{"compound": "LuOBr", "system": "sheet, two layers, parallel, Br over Lu", "method": "SevenNet-l3i5+D3(BJ) (machine-learned potential)", "binding energy per unit area between the two layers [J/m^2]": 0.261}
{"compound": "BSe", "system": "two-dimensional (2D) nanosheet, two layers, parallel, Se over B", "method": "r²SCAN+D3(BJ)", "binding energy per unit area between the two layers [J/m^2]": 0.283}
{"compound": "ordered Sn0.5Ge0.5Te", "system": "two-dimensional (2D) nanosheet, two layers, turned 180°, Sn over a deeper Te", "method": "rev-vdW-DF2", "binding energy per unit area between the two layers [J/m^2]": 0.384}
{"compound": "MgSnSi2O6", "system": "two-dimensional (2D) nanosheet, two layers, parallel, Sn over Mg", "method": "MACE-MPA-0+D3(BJ) (machine-learned potential)", "binding energy per unit area between the two layers [J/m^2]": 0.510}
{"compound": "ZnSnO3", "system": "two-dimensional (2D) nanosheet, two layers, parallel, O over Zn", "method": "BEEF-vdW", "binding energy per unit area between the two layers [J/m^2]": 0.246}
{"compound": "Sb2S2Te", "system": "two-dimensional (2D) nanosheet, two layers, parallel, S over Te", "method": "PET-OMAD-S+D3(BJ) (machine-learned potential)", "binding energy per unit area between the two layers [J/m^2]": 0.620}
{"compound": "PbAt2", "system": "two-dimensional (2D) nanosheet, two layers, turned 180°, At over At", "method": "r²SCAN+rVV10+SOC", "binding energy per unit area between the two layers [J/m^2]": 0.132}
{"compound": "CaMgSbI", "system": "sheet, two layers, turned 180°, I over I", "method": "r²SCAN+D3(BJ)", "binding energy per unit area between the two layers [J/m^2]": 0.111}